DFT results

crystal & space group & case & theory & result \\
\hline
ordered Mg0.5Cd0.5Te & P-4m2 & at 0.5 GPa & M05 & theoretical smallest valence-to-conduction band gap at the same k-point 3.424 eV \\
Ga2TaAsO8 & Cmmm & ε_biax = -2.4% in the (010) plane & HSE06 & theoretical smallest valence-to-conduction band gap at the same k-point 3.468 eV; total energy per atom referenced to zero strain 25.41 meV/atom; mean in-plane stress σ_∥ (positive = tensile) -17.47 GPa \\
KY2NbO6 & C2/m & lattice fixed to that of KLa2NbO6 & r²SCAN & theoretical smallest valence-to-conduction band gap at the same k-point 4.133 eV \\
In4SnO8 & C2/m & - & LMBJ & theoretical smallest valence-to-conduction band gap at the same k-point 3.418 eV \\
ordered K0.5Na0.5MgGe2O5F & C2/m & - & HSE06 & theoretical smallest valence-to-conduction band gap at the same k-point 5.370 eV \\
K2CaCl4 & C2/m & ε_biax = +1% in the (010) plane & EV93 & theoretical smallest valence-to-conduction band gap at the same k-point 5.770 eV \\
TiSiO4 & I-4 & - & HSE06 & theoretical smallest valence-to-conduction band gap at the same k-point 6.163 eV \\
K2H2S & C2/c & - & r²SCAN+SOC & theoretical smallest valence-to-conduction band gap at the same k-point 4.313 eV \\
ZrCoBi & F-43m & uniaxial strain ε = -2% along [110] & DSH+SOC & theoretical smallest valence-to-conduction band gap at the same k-point 1.476 eV \\
CsIrS2 & P-3m1 & - & r²SCAN+D3(BJ)-ATM & theoretical smallest valence-to-conduction band gap at the same k-point 1.731 eV \\
Sn2PtS4Se2 & C2/m & ε_biax = +1% in the (100) plane & evGW@r²SCAN & theoretical smallest valence-to-conduction band gap at the same k-point 2.102 eV \\
MgGe2O5 & Cmcm & - & r²SCAN & theoretical smallest valence-to-conduction band gap at the same k-point 3.415 eV \\